B4 ZnO, zinc vacancy paired with a tin substitutional on zinc, charge +2, spin 1, about Cs symmetry, nucleus: Zn with 4 O at 1.94 to 2.01 Å, 2.01 Å from the atom with the most spin, mean of 2 alike by PBEsol on HSE06 geometries => ⁶⁷Zn quadrupolar coupling constant CQ 12.8 MHz, net spin within the atom's Voronoi cell 0.019 electrons